Calculated properties

hybrid DFT (HSE06) run on Ga3AlN2P2 (space group R3m, rhombohedral), (11-20) slab, 5.3 Å film finished: calculated band gap = 1.57 eV